{"formula": "Ta2N", "sg": "P-31m", "case": "interstitial Cl, Cl takes a site of N and pushes that atom out, under 1 bar each of HCl and H2, if no compound forms", "xc": "r²SCAN", "remark": "not checked against measurements; the lowest interstitial has a host atom off its site, which may take a high barrier to reach", "log10 of the equilibrium concentration of dissolved Cl in atoms per host atom at 100 °C": -91.1, "log10 of the equilibrium concentration of dissolved Cl in atoms per host atom at 400 °C": -53.0, "log10 of the equilibrium concentration of dissolved Cl in atoms per host atom at 800 °C": -35.3}
{"formula": "HF-mediated Ga–P bond scission in the GaP model cluster Ga(OH)2(H2O)-PH2 in water", "case": "6 extra explicit H2O, [etchant] = 1 M, incoming ligand coordinates to the metal first", "xc": "LC-ωPBE-D3(BJ)/SMD//B3LYP-D4", "remark": "this method missed its lab check; the change with temperature is unreliable; the metal has fewer neighbors than in many solids, so may react far more easily than its film; the metal may hold too few waters; ωB97M-V's barriers on metals are below measured ones", "per-bond log10 TST rate (rate in s⁻¹) for 1 M etchant at T = 80 °C": 4.4}
{"formula": "Ge-alloyed Al(111), with a top-layer Ge fraction of 0.25", "xc": "GGA-PBEsol", "remark": "the added element's arrangement is assumed", "work function φ [eV]": 4.16}
{"formula": "cyclo[CH2CHCHCH2CHCHCHCH] adsorbed on Cu(111)", "xc": "detailed balance with unit sticking on rev-vdW-DF2", "remark": "this method missed its lab check on binding energies", "base-10 logarithm of the desorption rate constant in s⁻¹ at 200 °C": 9.3, "base-10 logarithm of the desorption rate constant in s⁻¹ at 300 °C": 10.7, "base-10 logarithm of the desorption rate constant in s⁻¹ at 400 °C": 11.6}